Simulation summary

We ran rev-vdW-DF2//r2SCAN+rVV10 on H2O on fully dehydroxylated α-quartz SiO2(0001), closed by siloxane bridges (molecularly adsorbed at 0.70 per nm²) (remark: not checked against measurements) and found that its E_slab+ads − E_slab − E_ads,free is -0.17 eV.
When hexafluorobutadiene adsorbed on Si(100)-(2×1), with one NH2 and one H on each dimer, and every NH2 on the same side of the row (molecularly adsorbed at 0.85 per nm²) is calculated with RPBE-D3//r2SCAN+rVV10 (remark: not checked against measurements; at best metastable, as a reacted form is lower in r2SCAN+rVV10), the E_slab+ads − E_slab − E_ads,free is -0.33 eV.
We ran RPBE-D3//r2SCAN+rVV10 on SiH3Cl adsorbed on hydroxylated α-Al2O3(0001), with 15.3 bridging OH per nm² (coverage 0.73 per nm², intact) (remark: not checked against measurements) and found that its E_slab+ads − E_slab − E_ads,free is -0.47 eV.